DFT results

| formula | space group | system | method | surface energy averaged over both terminations [J m⁻²] | directionally averaged mean tensile surface stress f [N/m] |
|---|---|---|---|---|---|
| Ir3Si4 | Pnma | (100) surface, ending in Si over Si and 2 Ir and, on the other side, ending in Si over Ir | DFT-r2SCAN | 1.95 | 0.3 |